Calculated properties

| crystal | symmetry | system | functional | remark | result |
|---|---|---|---|---|---|
| SnGeS$_3$Se | P1 | +3% biaxial strain in the (001) plane | r2SCAN | doubtful | hole conductivity effective mass (directional harmonic mean) 0.679 m_e |
| Sn$_4$Ge$_7$Si | P3m1 | +1.6% biaxial strain in the (0001) plane | optB88-vdW | - | density of electronic states g(E) within roughly 0.4 eV on either side of the Fermi level 0.133 states/eV per atom |
| Sn2S2SeTe | P3m1 | +1% biaxial strain in the (0001) plane | PBE+D3(BJ) | - | lattice parameter a 3.828 Å; c-axis lattice parameter 12.04 Å; calculated density 5.521 g/cc; average nearest-neighbour interatomic distance 2.714 Å; minimum first-shell distance around S 2.630 Å; distance from sulfur to the furthest atom in its first coordination sphere 2.640 Å |
| CaMn$_2$PAs | P3m1 | at 2 GPa | MACE-MPA-0 (machine-learned potential) | - | cell volume per atom 17.5 Å3/atom |
| TaW$_4$Nb$_3$ | Cmmm | - | r2SCAN | - | distance from tantalum to the furthest atom in its first coordination sphere 3.314 Å |
| In$_3$GaN$_4$ | Pm-3m | - | PBE | - | G$_{Hill}$ 97.28 GPa; aggregate Young's modulus Y (VRH) 243.8 GPa; elastic stiffness constant C$_{11}$ 255.2 GPa; elastic stiffness constant C$_{12}$ 119.6 GPa; elastic stiffness constant C$_{44}$ 123.9 GPa; Poisson's ratio (Hill) 0.253 |
| AuSn$_8$Sb | C222 | at 4 GPa | r2SCAN | doubtful | density of electronic states g(E) within roughly 0.2 eV on either side of the Fermi level 0.479 states/eV per atom |
| Al$_2$AsSb | P-4m2 | -1% uniaxial strain along [110] | PET-MAD-S 1.6 (machine-learned potential) | - | cell volume per atom 26.1 Å3/atom |